Simulation summary

Task: estimate the PBEsol result for the (100) face of tetragonal In4GaAs2Sb3 in I-4m2, no. 119 (6.7 Å thick layer) (remark: doubtful).
Answer: work function 4.52 eV

Q: What does HSE06 give for the (11-20) face of hexagonal LaTaSi3 in P6_3/mmc, no. 194 (6.2 Å thick layer)?
A: The work function is 4.56 eV.

Q: What does OFR2 give for the (10-11) face of rhombohedral Ta2W2Mo in R-3m, no. 166 (11.3 Å thick layer)?
A: The work function is 3.82 eV.

Task: estimate the HISS result for the (110) face of tetragonal Mn3Fe3Ni4 in P4/mmm, no. 123 (6.9 Å thick layer) (remark: doubtful).
Answer: work function 4.08 eV

Task: estimate the r²SCAN+rVV10 result for the (100) face of orthorhombic WMoC2 in Imm2, no. 44 (7.2 Å thick layer).
Answer: work function 4.58 eV

Q: What does r²SCAN+SOC give for the (110) surface of HfTiMnRh in P4mm (4.4 Å film) (remark: doubtful)?
A: The work function is 4.09 eV.

Q: What does r2SCAN give for a (110)-oriented film of Sr4Mg3Ag (roughly 11 angstroms thick, using the ordered phase's crystallographic axes, outermost strontium atoms replaced by europium)?
A: The work function is 2.84 eV.

Task: estimate the r2SCAN result for the (001) face of orthorhombic ScGaAl in Pnma, no. 62 (7.9 Å thick layer).
Answer: work function 3.33 eV

Q: What does r2SCAN give for a Bi atom occupying a Te lattice site in a sheet of Pt3TeSe5 (on 1 of 4 sublattice sites) (remark: doubtful)?
A: The work function is 5.71 eV.

Task: estimate the r2SCAN result for the (100) face of tetragonal NbNi2Si2 in I4/mmm, no. 139 (3.6 Å thick layer).
Answer: work function 4.57 eV

Q: What does HISS give for a (110)-oriented film of EuIn4 (thickness of about 9 Å, with substitution of the outermost In by Sn)?
A: The work function is 3.89 eV.

Q: What does HSE06 give for the (110) face of tetragonal Pt3Ag5 in P4/mmm, no. 123 (7.9 Å thick layer)?
A: The work function is 4.52 eV.

Task: estimate the r²SCAN+D3(BJ)-ATM result for the (110) face of cubic TiVRhGa in F-43m, no. 216 (10.8 Å thick layer).
Answer: work function 4.43 eV

Task: estimate the PBEsol result for the (101) surface of TaNbC2 in I41/amd (8.0 Å film).
Answer: work function 3.71 eV

Task: estimate the HSE06 result for the (001) face of orthorhombic Hf4TiC2N3 in Immm, no. 71 (7.9 Å thick layer).
Answer: work function 3.43 eV

Task: estimate the PBEsol result for the (11-20) face of rhombohedral YFeGe2 in R-3m, no. 166 (4.0 Å thick layer) (remark: not the ground state).
Answer: work function 4.36 eV

Q: What does MS0 give for the (001) face of orthorhombic Ca2ScO3 in Immm, no. 71 (9.9 Å thick layer)?
A: The work function is 3.48 eV.

Q: What does AM05 give for a (001) film of Co5Ni2 (about 11 Å thick ({210} on the underlying cubic axes), with Ru for the outermost Co)?
A: The work function is 3.98 eV.

Q: What does r²SCAN+SOC give for the (110) face of tetragonal TaRhAl2 in P4/mmm, no. 123 (8.3 Å thick layer)?
A: The work function is 4.43 eV.

Task: estimate the MS-PBEl result for a (11-20)-oriented film of Ca2Mg2Cu (thickness t ≈ 8 Å (ordered-cell indices)).
Answer: work function 3.23 eV

Task: estimate the r2SCAN result for the (10-10) face of hexagonal Sr2Ag3In6 in P-62m, no. 189 (7.3 Å thick layer).
Answer: work function 3.34 eV

Q: What does HSEsol give for the (111) face of cubic Mg6In2N in Fm-3m, no. 225 (5.1 Å thick layer) (remark: doubtful)?
A: The work function is 3.98 eV.

Task: estimate the vdW-DF2 result for the (100) surface of Pd2Cu2InSn in I4mm (3.8 Å film).
Answer: work function 4.49 eV

Q: What does HSE06 give for the (10-11) surface of Ta6Ru7 in R-3m (4.4 Å film)?
A: The work function is 4.11 eV.

Q: What does PBEsol give for the (10-10) face of hexagonal TiPo in P6_3/mmc, no. 194 (12.9 Å thick layer)?
A: The work function is 3.94 eV.

Q: What does r2SCAN give for the (11-20) face of rhombohedral Hf2GaN in R3m, no. 160 (9.5 Å thick layer)?
A: The work function is 3.40 eV.

Q: What does HSE06+D3(BJ) give for a freestanding sheet of monoclinic Ta2Te2Se in C2/m, no. 12 (2-layer)?
A: The work function is 4.93 eV.

Q: What does SOGGA give for the (0001) face of rhombohedral Fe6ZrGe4 in R-3m, no. 166 (6.6 Å thick layer) (remark: not the ground state)?
A: The work function is 5.03 eV.

Q: What does r2SCAN give for the (100) face of tetragonal HfRhNiZn in I-4m2, no. 119 (4.0 Å thick layer)?
A: The work function is 4.16 eV.

Q: What does HISS give for the (11-20) face of hexagonal Mg3Ga in P-6m2, no. 187 (7.9 Å thick layer)?
A: The work function is 3.56 eV.

Q: What does HSE06 give for the (101) face of tetragonal CaZr4Zn5 in P4/mmm, no. 123 (9.9 Å thick layer)?
A: The work function is 3.57 eV.

Q: What does r2SCAN give for a (10-10)-oriented film of LaRuZn (thickness t ≈ 12 Å (ordered-cell indices))?
A: The work function is 2.77 eV.